At the TPSS level, La3BiAl4O12 (space group Im-3m) (remark: doubtful: it includes the strain energy of another functional's geometry) shows a mixing enthalpy with respect to Pm-3m LaAlO3 and Pm-3m BiAlO3 of -2.304 meV per atom.